Computed values

Al1 Be1 Ta4 in P4/mcc
functional: DFT (r2SCAN)
formation energy: -0.24 eV/atom

Ga1 La1 O5 Sr2 in Ima2
functional: hybrid DFT (HSE06)
magnetic moment: 0.00 μB/atom

F2 O2 S1 in P4₁2₁2, As-for-S substitution (As_{S})
functional: the study of a defect (r2SCAN+rVV10, along one configuration coordinate)
width of the defect's emission band at half its height, at 300 K: 0.63 eV
defect's Huang-Rhys factor: 14.7

La4As3S in R-3m
functional: r2SCAN+rVV10
magnetic moment: 0.00 μB/atom